First-principles data

Calculations on Fe1 Pd1 Te2 (space group P-3m1) with r2SCAN+rVV10 (remark: doubtful: it includes the strain energy of another functional's geometry) yield a formation energy from the elements of -0.12 eV/atom.